formula, space group, theory, formation energy referenced to the Pm-3n phases of Ti3Si and Cr3Si [meV/atom]
Ti5CrSi2, P-4m2, RPA@r2SCAN, 19.72